Calculated properties

| compound | case | theory | remark | initial-state O 1s core-level binding energy shift relative to the O average in the defect-free film [eV] | initial-state oxygen 1s core-electron binding energy minus that of the same atom without the defect [eV] |
|---|---|---|---|---|---|
| amorphous InGaZnO$_{4}$ generated with a cooling rate of 270 K/ps | O atom (neighbours Ga at 1.87 Å (which has 4 O), Zn at 2.04 Å (3 O), Zn at 2.06 Å (4 O), In at 2.18 Å (6 O); 2.69 Å from the defect) at interstitial H (charge -1; as H on metal; nearest metals Zn at 1.6 Å, Zn at 2.0 Å, In at 2.7 Å, Ga at 2.8 Å and Zn at 3.1 Å) | r2SCAN | not checked against measurements; a learned potential made the glass; usually not the lowest form at this charge; includes a lasting rearrangement of the glass; without the cell's charged background, about 0.2 eV higher per unit of positive charge; with the core hole its sign may differ | -0.08 | -0.27 |